DFT results

| Formula | Symmetry | System | Method | Remark | Formation enthalpy [eV] |
|---|---|---|---|---|---|
| Co2 Si2 Zr1 | No. 139 | neutral Co monovacancy, 25-atom supercell, elemental reference states | DFT (PBE) | doubtful: it includes the strain energy of another functional's geometry | 1.4 |
| Al3 Ga1 Mg2 O8 | No. 1 | neutral Ga on the Al site (site 2 of 3), 28-atom supercell, elemental reference states | PBEsol+D3 | doubtful: it includes the strain energy of another functional's geometry | 3.5 |
| platinum disulfide (PtS2) | - | neutral S on the Pt site in a sheet, in the platinum-rich limit, using a cell of 36 atoms | LAK | doubtful: it includes the strain energy of another functional's geometry | 4.2 |
| GeSi3O8 | Cmmm | neutral O vacancy (site 2 of 3), 24-atom cell, from the pure elements | r2SCAN meta-GGA | - | 5.8 |
| Mo1 S8 Ta2 W1 | No. 25 | neutral Ta monovacancy (site 2 of 2), 24-atom supercell, elemental reference states | optB88-vdW | - | 6.5 |
| MnCo2Ge | Fm-3m | neutral Ge-on-Co antisite, 32-atom cell, from the pure elements | DFT (PBE) | doubtful | 2.4 |
| ordered Mg0.5Zn0.5O | No. 12 | neutral Mg on the Zn site, 32-atom supercell, elemental reference states | DFT (PBE) | - | -2.9 |
| N1 Nb1 Ta1 | No. 156 | neutral H in an interstitial position, 27-atom supercell, elemental reference states | DFT (PBEsol) | - | 0.0 |
| ordered MoSe1.75Te0.25 | No. 156 | neutral Se monovacancy (site 3 of 7), 36-atom supercell, elemental reference states | vdW-DF-C09 | doubtful: it includes the strain energy of another functional's geometry | 3.2 |
| HfZrO4 | P-421m | neutral Hf vacancy, 24-atom cell, from the pure elements | DFT-LDA | doubtful: it includes the strain energy of another functional's geometry | 18.0 |
| Al2 Ga1 In3 P6 | No. 115 | neutral P monovacancy (site 3 of 3), 24-atom supercell, elemental reference states | DFT (PBE) | - | 2.6 |
| Hf1 S1 Se1 | No. 156 | neutral Se on the S site, 27-atom supercell, elemental reference states | PBE+D3(BJ) | - | 0.6 |